DFT results

[PBE] Cd2In2AlGaO8 (C2/m, No. 12) (remark: doubtful): hole mass (harmonic mean over directions) = 1.440 m_e
[PBEsol] YGaO3 (R3c): hole mass (harmonic mean over directions) = 2.574 m_e
[PBE+D3(BJ)] Hf2ZrS6 (C2/m, No. 12), two-dimensional structure, thickness of 2 layers: hole mass (harmonic mean over directions) = 0.261 m_e
[PBE+D3(BJ)] W2S3Se (Cm), sheet, 1 layer: hole mass (harmonic mean over directions) = 0.438 m_e
[LDA] WMoS3Se (Pm, No. 6), two-dimensional structure, thickness of 2 layers: hole mass (harmonic mean over directions) = 1.069 m_e
[SCAN] ScAl3O6 (Cm, No. 8): hole mass (harmonic mean over directions) = 2.229 m_e
[rev-vdW-DF2] CdTeMoO6 (P-42_1m, No. 113): hole mass (harmonic mean over directions) = 1.817 m_e
[PBE] In2AlGaO6 (R3, No. 146) (remark: doubtful): hole mass (harmonic mean over directions) = 1.666 m_e
[r2SCAN] ScIn2Cu3O6 (C2/m, No. 12) (remark: doubtful): hole mass (harmonic mean over directions) = 2.937 m_e
[PBE+D3(BJ)] BiSbTe3 (P21/m), sheet, 2 layers: hole mass (harmonic mean over directions) = 0.201 m_e
[LDA] PbGePBr (Pmn21): hole mass (harmonic mean over directions) = 0.377 m_e
[PBEsol] ScAl3Ga4O12 (R3, No. 146): hole mass (harmonic mean over directions) = 1.937 m_e, energy of mixing from AlGaO3 and ScGaO3 in the R-3 structure = 20.64 meV/atom
[PBEsol] Al4In2WO12 (P1) (remark: doubtful): hole mass (harmonic mean over directions) = 1.464 m_e
[PBE] Cd2Zn3S3Se2 (R3m, No. 160): hole mass (harmonic mean over directions) = 0.329 m_e
[r2SCAN+D3(BJ)] Hf2ZrTiN4Br4 (Fmm2) (remark: doubtful): hole mass (harmonic mean over directions) = 0.578 m_e
[PBE] InGa2Al2As5 (Cm, No. 8): hole mass (harmonic mean over directions) = 0.102 m_e
[PBE] ScIn2AlGa2N6 (Cm, No. 8): hole mass (harmonic mean over directions) = 0.714 m_e, shear modulus (Hill average) = 66.56 GPa, Young's modulus (Hill average) = 173.8 GPa, highest zone-centre vibration of the computed cell = 698.3 cm⁻¹, energy of mixing from ScIn2Ga3N6 and ScIn2Al3N6 in the Cm structure = -0.471 meV/atom, Poisson's ratio (Hill average) = 0.305
[optB88-vdW] NaAgP4Bi2Se12 (P1) (remark: doubtful): hole mass (harmonic mean over directions) = 3.447 m_e
[PBE+D3(BJ)] SeS2 (C2): hole mass (harmonic mean over directions) = 0.472 m_e, energy of mixing from Se and S in the P3221 structure = 22.92 meV/atom
[LDA] K3S2O (P3, No. 143): hole mass (harmonic mean over directions) = 1.816 m_e
[PBE+D3(BJ)] HfSSe (P2_1/m, No. 11), two-dimensional structure, 1-layer slab: hole mass (harmonic mean over directions) = 0.208 m_e
[PBE+D3(BJ)] Sn3S5Se (Cm, No. 8), two-dimensional structure, 1-layer slab: hole mass (harmonic mean over directions) = 0.444 m_e
[r2SCAN] Y7ScIn4N12 (I4/mmm, No. 139): hole mass (harmonic mean over directions) = 0.358 m_e, energy of mixing from Sc2InN3 and Y2InN3 in the P4/mmm structure = 16.19 meV/atom
[LDA] gold(I) bromide (P4_2/ncm, No. 138), two-dimensional structure, thickness of 2 layers (remark: doubtful): hole mass (harmonic mean over directions) = 0.696 m_e
[PBE] Cd12Se9TeS2 (Cm): hole mass (harmonic mean over directions) = 0.181 m_e, energy of mixing from Cd4Se3Te and Cd4Se3S in the Cm structure = -2.211 meV/atom
[PBE] RbLaCl4 (R-3m, No. 166) (remark: doubtful): hole mass (harmonic mean over directions) = 2.304 m_e
[PBEsol] K2BiSbO6 (R3, No. 146) (remark: doubtful): hole mass (harmonic mean over directions) = 5.543 m_e
[LDA] PbTiCl6 (R3, No. 146), two-dimensional structure, thickness of 2 layers: hole mass (harmonic mean over directions) = 1.569 m_e
[r2SCAN+D3(BJ)] Lu2SO2 (Ima2): hole mass (harmonic mean over directions) = 1.721 m_e
[r2SCAN] LaLu5ScAlO12 (Cm, No. 8) (remark: doubtful): hole mass (harmonic mean over directions) = 2.494 m_e
[r2SCAN] GaAl2PSbAs (P1, No. 1) (remark: doubtful): hole mass (harmonic mean over directions) = 0.243 m_e
[r2SCAN] FeTeS (Pmn21): hole mass (harmonic mean over directions) = 0.762 m_e, shear modulus (Hill average) = 93.55 GPa, Young's modulus (Hill average) = 221.3 GPa, Poisson's ratio (Hill average) = 0.183, longitudinal speed of sound in a polycrystal = 5.908 km/s